Simulation summary

[HSE06+D3(BJ)//r²SCAN+rVV10] supported Al cluster (4 atoms) on clean TiO2(110) in the rutile structure, not reacted with the substrate (remark: the same calculation in r2SCAN+rVV10 missed its lab check; an atom lies within the surface; the lowest form lies wholly beneath the top layer; the two forms lie at unlike depths, so it's no preference of shape; the program warned about an electronic state; depends on the slab's thickness): heaped or upright form energy, taken relative to the flat-lying form = 5.05 eV
[GGA-PBEsol] 2-atom Nb cluster on α-cristobalite SiO2(101) with 4.9 F per 100 Å², not reacted with the substrate (remark: the same calculation in r2SCAN+rVV10 missed its lab check; rests on an intact structure that is metastable against reacting with the surface; the flat form isn't level): heaped or upright form energy, taken relative to the flat-lying form = 0.98 eV
[r²SCAN+rVV10] Fe_5/Si(100)-p(2×2), clean, asymmetric dimers, not reacted with the substrate (remark: this method missed its lab check; an atom lies within the surface; rests on an intact structure that is metastable against reacting with the surface; the flat form isn't level): heaped or upright form energy, taken relative to the flat-lying form = 0.51 eV
[GGA-PBEsol] 4-atom Sn nanocluster on adsorbate-free beta-Si3N4(0001), not reacted with the substrate (remark: the same calculation in r2SCAN+rVV10 missed its lab check; the surface is metastable, as it has a lower form): heaped or upright form energy, taken relative to the flat-lying form = 1.17 eV
[r²SCAN+rVV10] supported Re_3 cluster on a single layer of WS2, not reacted with the substrate (remark: this method missed its lab check; rests on an intact structure that is metastable against reacting with the surface; the program warned about an electronic state): heaped or upright form energy, taken relative to the flat-lying form = -1.10 eV
[r²SCAN+rVV10] supported Mn_6 cluster on a single layer of MoSe2, not reacted with the substrate (remark: this method missed its lab check; its magnetic state differs between methods; the flat form isn't level): heaped or upright form energy, taken relative to the flat-lying form = -0.64 eV
[RPBE] Pd_5 on clean RuO2(110), not reacted with the substrate (remark: the same calculation in r2SCAN+rVV10 missed its lab check; the slab's magnetism may be an artefact): heaped or upright form energy, taken relative to the flat-lying form = -0.84 eV